DFT results

Ru₅Rh intermetallic (space group C2/m, No. 12), +0.8% biaxial strain in the (001) plane; r2SCAN; DOS within ~0.2 eV of EF 1.041 states/eV per atom; energy difference ΔE with respect to the unstrained lattice 3.759 meV per atom; average of the two in-plane principal stresses (tension taken as positive) 5.688 GPa
rutile niobium dioxide; PW91; DOS within ~0.2 eV of EF 0.524 states/eV per atom